Crystal & Space group & Case & Method & Remark & Quadrupole coupling eQVzz/h of ⁴⁵Sc [MHz] \\
\hline
AlN & - & Sc replacing Al adjacent to Zr replacing Al (ScAl–ZrAl), charge 0, spin 1/2, about C1 symmetry, nucleus: Sc with 4 N at 2.05 to 2.10 Å, part of the defect, 3.02 Å from the atom with the most spin & DD-PBE0 on HSE06 geometries & not checked against measurements; the sign means little, as η is near 1 & 15.4 \\
4H-SiC & P6$_3$mc, #186 & Sc replacing Si adjacent to a C interstitial ($\mathrm{Sc_{Si}}$–$\mathrm{C_{i}}$), 4H polytype, charge -2, spin 1/2, on the quasi-cubic site of Si, about Cs symmetry, nucleus: Sc with 5 C at 2.09 to 2.17 Å, part of the defect, 2.09 Å from the atom with the most spin & PBEsol on HSE06 geometries & not checked against measurements; the sign means little, as η is near 1 & 20.9 \\